crystal; symmetry; system; theory; D(E) averaged from about 0.4 eV below to about 0.4 eV above E_F [states/eV per atom]
Ti3ZrC3N; #160; neutral Ti vacancy (site 3 of 3), 32-atom cell; TASK; 0.170